formula & symmetry & case & method & remark & result \\
\hline
SiH$_2$Cl on Mo$_3$Si(110) with Si termination and an I precoverage of 5.9 per nm² & - & supercell area of 1.35 nm² & rev-vdW-DF2 & - & shortest bond between an Si atom of the adsorbate and an Si atom of the surface 2.30 Å; smallest bond length between Si of the adsorbate and Mo of the surface 2.75 Å; smallest bond length between H of the adsorbate and Mo of the surface 1.86 Å; longest Si-H bond length in the adsorbate 1.62 Å; length of the Si–Cl bond in the adsorbed state 2.07 Å \\
gas-phase formation of GaF$_3$ and C$_2$H$_6$ from Ga(C$_2$H$_5$)F$_2$ and HF by protonolysis & - & - & transition-state theory with Eckart tunneling on ωB97M-V//ωB97X-D3(BJ) & this method missed its lab check on rates & log₁₀ of the second-order rate constant (cm³ molecule⁻¹ s⁻¹) in the infinite-pressure limit at 100 °C -20.0; log₁₀ of the second-order rate constant (cm³ molecule⁻¹ s⁻¹) in the infinite-pressure limit at 200 °C -18.6; log₁₀ of the second-order rate constant (cm³ molecule⁻¹ s⁻¹) in the infinite-pressure limit at 300 °C -17.6; log₁₀ of the second-order rate constant (cm³ molecule⁻¹ s⁻¹) in the infinite-pressure limit at 400 °C -16.9 \\
α-cristobalite SiO$_2$(101) slab bearing 4.9 single silanols (≡Si-OH) per square nanometer of surface & - & band of the bend of OH bonded to Si (mixed with the Si-O stretch of OH bonded to Si; one mode per cell) at the reacting site after the step O-H* + Ir(MeCp)(chd) → O-Ir(chd)* + MeCpH (chd = 1,3-cyclohexadiene), 1.6 nm² surface cell & rev-vdW-DF2 & not checked against measurements; the product may have lower forms & IR band intensity per simulation cell (electric field along the surface normal) 2.3 km/mol \\
Pd2Si & P-62m & Cl trapped at a vacancy of Pd, the lowest of the inequivalent Pd sites, Cl next to 6 Pd and 5 Si, host Si displaced off the lattice sites & r2SCAN & not checked against measurements & interstitial Cl–vacancy binding energy without zero-point correction (positive = attractive) 1.32 eV; E$_b$ of interstitial Cl to the vacancy (with ZPE, E$_b$ > 0 for attraction) 1.33 eV \\
interstitial silicon impurity just beneath the (110) face of niobium & - & Si areal density 1.6 nm⁻², energetically preferred site between 2.15 and 4.3 Å deep & rev-vdW-DF2 & metastable, as a structure with a displaced host atom lies lower & maximum atomic displacement d$_{max}$ in the host 0.73 Å; host-lattice strain energy 3.16 eV \\
interstitial O near the interface of Al2O3 on GaN(0001) & - & 5.1 Å into the amorphous Al2O3 from interface 2, the N face, (000-1), of GaN against Al2O3, bonded to 2 Al + 1 O at charge 0, bonded to 3 Al at charge -2 & HSE06 & one site in one model; this method missed its lab check; includes rebonding & 1D configuration coordinate offset ΔQ, charge states 0/-2 7.7 amu^½ Å \\
gaseous Ti(NH2)(NMe2) & - & name: amido(dimethylamido)titanium & binary-encounter-Bethe (BEB) theory on G0W0 levels//ωB97X-D3(BJ) & not checked against measurements; a structure keeps a stray imaginary mode & k$_{iz}$ (Maxwellian, T$_e$ = 2 eV) 1.4e-15 m³/s; k$_{iz}$ (Maxwellian, T$_e$ = 3 eV) 7.2e-15 m³/s; k$_{iz}$ (Maxwellian, T$_e$ = 5 eV) 3.3e-14 m³/s; k$_{iz}$ (Maxwellian, T$_e$ = 10 eV) 1.4e-13 m³/s \\
MgZnO2 (Pmc21) with In on 12.5% of the Zn sites (2.6×10²¹ cm⁻³) & - & ordered alloy, periodic array of neutral dopants, at the undoped r2SCAN lattice, no spin-orbit coupling & TASK on r2SCAN geometries & not checked against measurements & electron Fermi energy (E$_F$ − E$_c$) with the donors replaced by host atoms and their electrons compensated by jellium 1.511 eV \\
Al(CH$_3$)$_3$/Ru(10$\bar{1}$5) with 1.8 acac nm⁻² preadsorbed & - & 1.69 nm² cell, acac: acetylacetonate & rev-vdW-DF2 & this method missed its lab check on clean surfaces; an adsorbed state may be short-lived; it may split as it lands; the clean surface's cell may differ in width & coverage-induced change in adsorption energy from the clean surface (positive if weaker) -0.01 eV \\
free-standing Hf$_{0.5}$Zr$_{0.5}$O$_2$ slab (parent phase: polar orthorhombic Pca21, orientation: (010), cation layers: 6) & - & peroxo species formed by adding 1 O to each surface of a 27 Å² cell, c-axis polarization, Hf and Zr occupying alternate cation planes & LDA on r2SCAN+rVV10 geometries & not checked against measurements; the bare film is only metastable & energy of the peroxide-bearing film minus that of the bare film and the O$_2$ consumed, per added O -0.045 eV \\
CH2CCH adsorbed on Al/Cu-terminated θ-CuAl2(101) & - & - & r2SCAN+rVV10//rev-vdW-DF2 & the same calculation in rev-vdW-DF2 missed its lab check & ΔE$_f$ [CH$_4$(g)/H$_2$(g) reference] 3.82 eV \\
ordered AlSb$_{0.5}$As$_{0.5}$ & P$\bar{4}$m2 & Na$_{\mathrm{Al}}$, alloy with ordered site occupancies & r2SCAN+rVV10 & - & shortest Na–As bond length, q = -1 2.64 Å; off-centre displacement of the Na atom at charge -1 0.41 Å; shortest Na–As bond length, q = -2 2.65 Å; off-centre displacement of the Na atom at charge -2 0.39 Å \\
cerium-doped α-Ga$_2$O$_3$ (R-3c), 3.12% Ga-site substitution, 1.3×10²¹ cm⁻³ & - & neutral dopants in a periodic supercell, undoped r2SCAN lattice parameters, without SOC & HSE06 on r2SCAN geometries & not checked against measurements; one dopant per cell can't show mixed charge states & no. of free carriers per dopant (host conduction or valence band) 0.00 \\
SiC & P6$_3$mc & C vacancy at the Si core of the vacancy-type Frank partial dislocation, 4H polytype, b = 1/4[0001], line direction ⟨11-20⟩, fault plane (0001), lowest-energy core found, one defect every 12.3 Å along the line & r2SCAN & this method missed its lab check in Si; may include the metastable core's own relaxation & binding energy to the dislocation (positive = attractive) at a Fermi level 0.57 eV above the VBM 1.89 eV; binding energy to the dislocation (positive = attractive) at a Fermi level 1.74 eV above the VBM 2.99 eV \\
bare (001) surface of monoclinic HfO$_2$ & - & C atom (in C4F4; bonded to F and C, and to O of the surface) of reacted hexafluorobutadiene (split into C4F4 (on Hf and O) and 2 × F (on Hf)), surface concentration Γ = 0.95 nm⁻² & HSE06 ΔSCF on r2SCAN+rVV10 geometries & its lab check passed, but had no case like this; the surface is metastable, as it has a lower form; other products may be lower; less sure, as electrons probably drifted into a level that the hole pulls down & C 1s binding energy (referenced to the vacuum level of the adsorbate-free surface, calibrated to one measured line) 296.18 eV \\
S on C's site with added H near the interface of SiO2 on 4H-SiC(11-20) & - & 2.2 Å into the 4H-SiC from interface 1 & HSE06 & one site in one model; not checked against measurements & hydrogen binding energy (> 0 if bound) relative to the interstitial 6.8 Å within 4H-SiC, E$_F$ at mid-gap of 4H-SiC 2.61 eV; H binding energy, interstitial reference 6.8 Å into the 4H-SiC (positive = bound), n-type limit with E$_F$ at the 4H-SiC CBM 0.48 eV \\
the aqueous cleavage of the Si-H bond of Si(SiH3)3-H (a cluster model of silicon) by HF2⁻ & - & no further explicit waters, etchant at 1 mol/L, associative path & ωB97M-V/SMD//B3LYP-D4 & this method missed its lab check; with so few waters the separated reactants lie too high, so the etchant seems too reactive & electronic energy of the entrance-channel complex relative to the separated-reactant asymptote -15.9 kJ/mol; E$_{el}$(TS1, Si-F formation) − E$_{el}$(separated reactants) 35.6 kJ/mol; electronic energy of the adduct intermediate relative to the separated reactants 17.5 kJ/mol; electronic energy of the second transition state (Si–H bond breaking with hydrogen transfer) with respect to the isolated reactants 37.1 kJ/mol; electronic energy of the product complex relative to the isolated reactants -72.5 kJ/mol \\
amorphous Si$_3$N$_4$ with surface NH$_2$ (4.3 nm⁻²) and NH (4.3 nm⁻²) & - & band of the symmetric N-C stretch of CH3 bonded to N (mixed with the rock of CH3 bonded to N; the higher in wavenumber of 2 such; 2 modes per cell) at the reacting site after the step N-H* + Hf(NMe2)4 → N-Hf(NMe2)3* + HNMe2, 1.2 nm² surface cell & PBEsol & such values missed their lab check in r2SCAN+rVV10; one small patch, and a learned potential made the glass; the product may have lower forms & intensity-weighted band center in the harmonic approximation 967 cm-1 \\
amorphous InGaZnO4 of low density (5.53 g/cm³) & - & O atom (neighbours Ga at 1.90 Å (which has 4 O), Zn at 1.96 Å (5 O), In at 2.07 Å (4 O); 2.66 Å from the defect) at an O vacancy (charge 0; the missing O was bonded to 4 In; nearest metals In at 2.0 Å, In at 2.1 Å, In at 2.5 Å, In at 2.5 Å and Ga at 3.5 Å) & r2SCAN with half a core hole & such values missed their lab check; a learned potential made the glass & O K-edge XAS onset shift vs. the same atom in the defect-free structure -0.88 eV; O K-edge XAS centroid shift vs. the same atom in the defect-free structure -0.32 eV \\
bare C-type (bixbyite) In$_2$O$_3$(111) & - & band of the antisymmetric Mo-O stretch of O bonded to In and Mo (2 modes per cell) at the reacting site after the step MoO2Cl2 → MoO2Cl* + Cl*, 1.8 nm² surface cell & r2SCAN+rVV10 & not checked against measurements; other bonds also changed, which the equation doesn't show; noisy force constants; the product may have lower forms & IR band intensity per simulation cell (electric field along the surface normal) 1.2 km/mol \\
the reaction Hf(N(CH3)2)4(g) + SiH3CH3(g) → HfSi(s) + 4 CH3NCH2(g) + 3 H2(g) + CH4(g) & - & - & r2SCAN+rVV10//rev-vdW-DF2 & this method missed its lab check, putting depositions too far uphill & ΔE$_{elec}$ of reaction 5.15 eV; Gibbs reaction energy at 200 °C, all gases at 1 bar each 0.74 eV; Gibbs reaction energy at 300 °C, all gases at 1 bar each -0.05 eV; Gibbs reaction energy at 400 °C, all gases at 1 bar each -0.83 eV \\
one B atom on free-standing pristine monolayer 1H-WSe2 & - & at the transition state for passing through & r2SCAN+rVV10 & bonds of the sheet break open; the top is no saddle, but the path's highest minimum & guest–midplane distance 1.88 Å; B Bader charge 0.53 e; m_B within the PAW augmentation sphere 0.01 μB; nearest-neighbor distance from guest B to sheet Se 1.96 Å; nearest-neighbor distance from guest B to sheet W 2.12 Å; greatest distance by which a membrane atom is displaced 0.40 Å \\
scission of the Si-N bond of SiF$_3$-NHSiH$_3$ (a Si3N4 model cluster) by OH⁻ in aqueous solution & - & 6 additional explicit water molecules, 1 M etchant, associative pathway, not the lowest path found & LC-ωPBE-D3(BJ)/SMD//B3LYP-D4 & this method missed its lab check; ωB97M-V's Si-N barriers are far below those from measured etch rates & ΔG‡(25 °C, largest rise from reactants or any earlier minimum) 56.4 kJ/mol \\
galena (PbS) & Fm$\bar{3}$m & Cr$_{\mathrm{i}}$ & DD-RSH-CAM & - & shortest Cr–S bond length, q = +2 2.44 Å; shortest Cr–S bond length, q = +1 2.54 Å \\